Computed values

rigid-ion Morse (force field) run on Mg6O8Sn (space group #225) finished: longitudinal wave velocity of the polycrystalline aggregate = 7.589 km s⁻¹, aggregate shear-wave velocity VS = 4.339 km s⁻¹, Debye temperature ΘD from the average sound velocity = 652.8 K
PET-OMat-S (machine-learned potential) run on Ga4Ir3Mn (space group #229) (remark: not the ground state) finished: longitudinal wave velocity of the polycrystalline aggregate = 4.266 km s⁻¹, aggregate shear-wave velocity VS = 2.117 km s⁻¹, Debye temperature ΘD from the average sound velocity = 294.3 K
PET-OMAD-S (machine-learned potential) run on In3N4Sc (space group #221) finished: longitudinal wave velocity of the polycrystalline aggregate = 6.585 km s⁻¹, aggregate shear-wave velocity VS = 3.784 km s⁻¹, Debye temperature ΘD from the average sound velocity = 542.5 K
PET-OMat-S+D3(BJ) (machine-learned potential) run on Ag2HfTeO6 (space group Fm-3m) finished: longitudinal wave velocity of the polycrystalline aggregate = 5.934 km s⁻¹, aggregate shear-wave velocity VS = 3.144 km s⁻¹, Debye temperature ΘD from the average sound velocity = 449.4 K
MACE-MPA-0 (machine-learned potential) run on Cd3V (space group #221), with the lattice vectors of NbCd3 finished: longitudinal wave velocity of the polycrystalline aggregate = 3.507 km s⁻¹, aggregate shear-wave velocity VS = 1.757 km s⁻¹, Debye temperature ΘD from the average sound velocity = 217.8 K
MACE-MPA-0 (machine-learned potential) run on CoF6Ti (space group #225) finished: longitudinal wave velocity of the polycrystalline aggregate = 6.322 km s⁻¹, aggregate shear-wave velocity VS = 3.077 km s⁻¹, Debye temperature ΘD from the average sound velocity = 415.2 K
PET-OMat-S (machine-learned potential) run on HfIrCuIn (space group F-43m) finished: longitudinal wave velocity of the polycrystalline aggregate = 3.884 km s⁻¹, aggregate shear-wave velocity VS = 1.583 km s⁻¹, Debye temperature ΘD from the average sound velocity = 207.6 K
DFT-LDA run on PbO (space group Fm-3m) finished: longitudinal wave velocity of the polycrystalline aggregate = 3.882 km s⁻¹, aggregate shear-wave velocity VS = 1.945 km s⁻¹, Debye temperature ΘD from the average sound velocity = 253.2 K
DFT (PBEsol) run on GaMn5 (space group #65) finished: longitudinal wave velocity of the polycrystalline aggregate = 6.473 km s⁻¹, aggregate shear-wave velocity VS = 3.429 km s⁻¹, Debye temperature ΘD from the average sound velocity = 511.3 K
DFT (r2SCAN) run on MnFe4Co2Pd (space group I4/mmm) finished: longitudinal wave velocity of the polycrystalline aggregate = 5.604 km s⁻¹, aggregate shear-wave velocity VS = 2.999 km s⁻¹, Debye temperature ΘD from the average sound velocity = 431.0 K
PET-MAD-S 1.6 (machine-learned potential) run on AlGa2InPSb3 (space group #1), P1 ordering, 83% unlike pairs finished: longitudinal wave velocity of the polycrystalline aggregate = 4.200 km s⁻¹, aggregate shear-wave velocity VS = 2.355 km s⁻¹, Debye temperature ΘD from the average sound velocity = 256.5 K
MACE-MPA-0 (machine-learned potential) run on CoHfOsZr (space group #216) finished: longitudinal wave velocity of the polycrystalline aggregate = 4.636 km s⁻¹, aggregate shear-wave velocity VS = 2.336 km s⁻¹, Debye temperature ΘD from the average sound velocity = 303.4 K
DFT (PBEsol) run on Al2FeHg2Mn3 (space group #69) finished: longitudinal wave velocity of the polycrystalline aggregate = 4.660 km s⁻¹, aggregate shear-wave velocity VS = 2.572 km s⁻¹, Debye temperature ΘD from the average sound velocity = 350.8 K
SevenNet-l3i5 (machine-learned potential) run on Br6Cs2Ta (space group #225) finished: longitudinal wave velocity of the polycrystalline aggregate = 1.727 km s⁻¹, aggregate shear-wave velocity VS = 0.868 km s⁻¹, Debye temperature ΘD from the average sound velocity = 85.83 K
PET-MAD-S 1.6 (machine-learned potential) run on TaVW2 (space group #225) finished: longitudinal wave velocity of the polycrystalline aggregate = 4.295 km s⁻¹, aggregate shear-wave velocity VS = 1.996 km s⁻¹, Debye temperature ΘD from the average sound velocity = 266.7 K
SevenNet-l3i5 (machine-learned potential) run on TiCoSi (space group F-43m) finished: longitudinal wave velocity of the polycrystalline aggregate = 6.893 km s⁻¹, aggregate shear-wave velocity VS = 2.903 km s⁻¹, Debye temperature ΘD from the average sound velocity = 403.6 K
EAM (force field) run on WPt3 (space group Pm-3n) (remark: doubtful: the cell is unstable against strain in DFT) finished: longitudinal wave velocity of the polycrystalline aggregate = 3.903 km s⁻¹, aggregate shear-wave velocity VS = 1.517 km s⁻¹, Debye temperature ΘD from the average sound velocity = 202.2 K
DFT (PBEsol) run on NTiY3 (space group #221) finished: longitudinal wave velocity of the polycrystalline aggregate = 5.314 km s⁻¹, aggregate shear-wave velocity VS = 2.933 km s⁻¹, Debye temperature ΘD from the average sound velocity = 350.0 K, spin polarization P close to the Fermi level = 14.39 %
DFT (PBEsol) run on MnFeGe2 (space group P4/mmm) finished: longitudinal wave velocity of the polycrystalline aggregate = 5.359 km s⁻¹, aggregate shear-wave velocity VS = 2.395 km s⁻¹, Debye temperature ΘD from the average sound velocity = 352.8 K
WC run on L12 Pd3Sn finished: longitudinal wave velocity of the polycrystalline aggregate = 4.720 km s⁻¹, aggregate shear-wave velocity VS = 2.351 km s⁻¹, Debye temperature ΘD from the average sound velocity = 312.6 K
GFN1-xTB (tight binding) run on GeSi2Sn3 (space group #20) finished: longitudinal wave velocity of the polycrystalline aggregate = 4.199 km s⁻¹, aggregate shear-wave velocity VS = 2.057 km s⁻¹, Debye temperature ΘD from the average sound velocity = 227.1 K
MACE-MPA-0 (machine-learned potential) run on CoTaTiW (space group #216) finished: longitudinal wave velocity of the polycrystalline aggregate = 4.975 km s⁻¹, aggregate shear-wave velocity VS = 2.450 km s⁻¹, Debye temperature ΘD from the average sound velocity = 330.6 K
PET-OMat-S (machine-learned potential) run on BaSe3W (space group #221) finished: longitudinal wave velocity of the polycrystalline aggregate = 3.801 km s⁻¹, aggregate shear-wave velocity VS = 1.863 km s⁻¹, Debye temperature ΘD from the average sound velocity = 210.5 K
DFT (PBEsol) run on Ca2Co3Cd (space group R-3m) finished: longitudinal wave velocity of the polycrystalline aggregate = 4.642 km s⁻¹, aggregate shear-wave velocity VS = 2.389 km s⁻¹, Debye temperature ΘD from the average sound velocity = 310.6 K